Calculated properties

With r2SCAN+D3(BJ), we obtain for In2B3N4As (space group Imm2) a maximum distance from In to its first-shell neighbors of 2.233 Å.

With LDA, we obtain for Au5Cu (space group P-62m) an electronic DOS in a window of about ±0.2 eV centered on the Fermi energy of 0.294 states/eV per atom.

Calculations on LaNi2Ga (space group P63/mmc) with TM (remark: doubtful: it includes the strain energy of another functional's geometry) yield a formation enthalpy of -0.49 eV/atom.

With HSE06, we obtain for CdZn4S2Se3 (space group I-4m2) a calculated electronic band gap of 2.29 eV.